First-principles data

When an M-phase (P21/c) HfO₂ (001) film with 6 layers of metal ions and vacuum on both sides (2×1 cell, bare, doped with 1 Mg for Hf and 1 O vacancy per 53 Å² cell, dopants in the second cation layer) is calculated with one-shot HSE06 on r2SCAN+rVV10 orbitals and geometries (remark: not checked against measurements; the k-mesh can miss a band edge), the E_vac − E_VBM at the surface closest to the dopants is 8.73 eV, the ionization energy at the surface far from the dopants is 8.19 eV, the electron affinity of the surface near the dopants is 3.34 eV, the electron affinity of the far surface is 2.79 eV and the theoretical electronic band gap (counting any surface states) is 5.40 eV.

We ran r2SCAN+rVV10 on the reaction O-SiH2(NEt2)* + OH → O-SiH2(OH)* + NEt2 (ligand's substitution by a radical; following O-H* + SiH2(NEt2)2 → O-SiH2(NEt2)* + HNEt2; the grafted Si is bonded to one O of the surface) on α-cristobalite SiO₂(101) surface with a single-silanol density of 4.9 nm⁻² (1.63 nm² cell) (remark: not checked against measurements) and found that its ΔE_rxn from the separated reactants to the separated products is -1.32 eV, its best-site reaction energy including product desorption, from separated reactants to separated products (best of the sites found) is -1.62 eV, its reaction energy to the adsorbed product state, referenced to the separated reactants, before desorption is -2.10 eV and its desorption energy of the volatile product is 0.78 eV.

When SiH₃N(CH₃)₂ on N(CH₃)₂-covered, Si-terminated NbSi₂(10-12) (N(CH₃)₂ coverage 3.9 nm⁻²) (1.53 nm² cell) is calculated with optB88-vdW//rev-vdW-DF2 (remark: the same calculation in rev-vdW-DF2 missed its lab check on clean surfaces; an adsorbed state may be short-lived), the E_ads (negative if bound) is -0.52 eV.

When the etch step (*O)Si(OH)3 + H2O(g) → *OH + Si(OH)4(g) (H2O breaking the last Si-O back bond; once the site has reacted with 2 H2O) on amorphous Si2N2O with 1.7 NH2, 3.4 OH and 3.4 NH per nm² (at the Si that starts bonded to O at 1.62, O at 1.62, O at 1.63 and O at 1.63 Å, whose 1.62 Å bond breaks, 1.18 nm² cell) is calculated with RPBE//r2SCAN+rVV10 (remark: not checked against measurements; its edge-sharing tetrahedra may be unusually reactive; one patch of a glass that a learned potential made; one site of one small amorphous model; the surface is metastable, as it has a lower form), the ΔE (separated reactants → separated products) is 0.27 eV, the E(adsorbed products) − E(separated reactants) is 0.06 eV and the E_des of the gaseous product is 0.21 eV.

When the reaction O-H* + ZrCp(NMe2)3 → O-Zr(C5H5)(NMe2)2* + HNMe2 (first ligand exchange) on hydroxylated bixbyite In2O3(111), with 3.4 bridging OH per nm² (1.78 nm² cell) is calculated with HSE06-D3(BJ)//r2SCAN+rVV10 (remark: r2SCAN+rVV10 missed its lab check on barriers; a barrierless path may exist; the path ends above the lowest product, and the step's own rise may be far lower), the overall activation energy, largest rise from any state to a later one, with desorption included is 0.87 eV.

When the transfer of CO from Rh(acac)(CO)* to the surface, forming Rh(acac)* and CO*, on Rh(100) (acac: acetylacetonate) is calculated with optB88-vdW//rev-vdW-DF2 (remark: this method puts whole depositions too far uphill), the surface reaction energy ΔE, each adsorbate in its own cell is 0.17 eV.

We ran RPBE on a normal Si-O bond in the near-interface region of the HfO₂/Si(001) stack (0.4 Å into the Si from interface 1, the upper (001) face of Si against HfO2, total charge 0, reaction: among the atoms of Si-O + HF, a step that breaks Si-O, Hf-O, O-Hf, O-H, Hf-F, Hf-O, O-Hf, Hf-O and Hf-F and forms Si-F, O-H, O-Hf, O-Hf, Hf-O, Hf-O and O-Hf) (remark: one path at one site in one model; a more direct path may be much lower; may include a change elsewhere in the stack; not checked against measurements) and found that its activation barrier in the forward direction is 2.16 eV and its reverse barrier is 0.22 eV.

When a Ga atom (bonded to 4 O at 1.80 to 1.99 Å) in amorphous Ga-Zn oxide (Ga:Zn = 2:1) (defect-free, quenched sample 4) is calculated with HSE06 on r2SCAN geometries (remark: such values missed their lab check; a learned potential made the glass), the C_Q (e²qQ/h) of ⁷¹Ga is 28.7 MHz.

We ran PBE0-D3(BJ)/SMD//B3LYP-D4 on the Ge–Si bond oxidation reaction between GeH₂(OH)-SiH₃ (cluster representation of SiGe) and the aqueous H₂O₂/HF system (3 further explicit waters, etchant at 1 mol/L, its parts already together, multistep oxidation) (remark: this method missed its lab check; the change with temperature is unreliable; ωB97M-V's barriers for Ge and SiGe are far above those from measured etch rates) and found that its lg(k/s⁻¹) per bond from Eyring theory at 80 °C and c(preassociated etchant) = 1 mol/L is -0.2.

We ran ωB97M-V//ωB97X-D3(BJ) on gaseous Rh(OOH)Cl2 (remark: a ground state's spin is unsure) and found that its spin-splitting energy E(S = 1) − E(S = 0) is 19.8 kJ mol⁻¹.

We ran r2SCAN molecular dynamics on the recoil ejection of HfCl from the surface of initially clean a-HfO₂ carrying 0.8 HCl per square nanometre (kick along the outward normal to the group HfCl as a whole, which has 5 Hf-O bonds to the surface and whose Hf lies 2.21 Å below the highest atom, 1.19 nm² cell at 0 K, one trajectory after a recoil of 25.37 eV, the departing fragment being the kicked atoms with any ligands that hung on them, less any that have broken away) (remark: may be off, as the trajectory didn't conserve energy well; a learned potential made the glass) and found that its sum of the atomic-sphere magnetic moments of the departing fragment at 244.3 fs is 0.00 μ_B, its sum of the atomic-sphere magnetic moments of the departing fragment at 283.3 fs is 0.00 μ_B, its sum of the atomic-sphere magnetic moments of the departing fragment at 322.3 fs is 0.00 μ_B and its sum of the atomic-sphere magnetic moments of the departing fragment at 378.46 fs is 0.00 μ_B.

We ran rev-vdW-DF2//r2SCAN+rVV10 on the removal of one surface atom as GeF4(g) on initially clean rutile GeO₂(110) with 5.6 O atoms per nm² each replaced by 2 F atoms (1.07 nm² cell) (remark: not checked against measurements; an upper bound; sensitive to the slab's thickness) and found that its energy cost of removal at the easiest site found, with any ligands abstracted from the surface is 3.33 eV.

We ran DFT-r2SCAN on Mg on B's site next to interstitial H in BN (F-43m) (charge -2, Cs symmetry, local vibrational mode: the highest of 3, mainly a stretch of B-H) (remark: rough, as the stretch pulls hard on its neighbours) and found that its harmonic vibrational frequency is 2834 cm^-1, its harmonic LVM frequency ω after D-for-H substitution at the defect is 2048 cm^-1 and its harmonic wavenumber ω for ¹⁰B labeling of a single ¹¹B site located 1.16 Å from the defect H atom is 2839 cm^-1.

When a step kink (step edge ∥ [-111]) on the (211) surface of Mo (Im-3m, #229) (unreconstructed, from the vicinal (15 7 10) surface with kinks 8.1 Å apart and terraces 11.6 Å wide, for the Mo atom with 11 neighbours within 3.25 Å) is calculated with DFT-PBEsol, the atomic shift from the bulk-truncated position perpendicular to the vicinal plane (positive toward the vacuum) is -0.03 Å, the mean bond strain with respect to the bulk crystal is -1.2 % and the centre of the occupied d band (εd − EF) is -2.56 eV.

We ran HISS on the hydrogen interstitial adjacent to silicon on the nitrogen site (Hᵢ–Si_N) in beta-Si₃N₄ (on the N site with 3 Si neighbours at a mean 1.74 Å, net spin 1 μB at charge +1 and 0 μB at charge 0) (remark: one charge is never the lowest (negative U); this method missed its lab check) and found that its donor level (0/1+) above Ev is 1.73 eV and its donor level (0/1+) below Ec is 4.89 eV.

When hydrogen interstitial near the heterointerface of an amorphous HfO₂ film on amorphous SiO₂ (0.1 Å into the amorphous HfO2 from interface 1, bonded to 1 O at charge +1, bonded to 1 Si at charge -1, Fermi level at the VBM of amorphous HfO2, against H2 molecules) is calculated with HISS (remark: one site in one model; the H stays a proton, with its electrons on the stack's own atoms; not checked against measurements), the ΔEf, charge state 0 is 2.37 eV.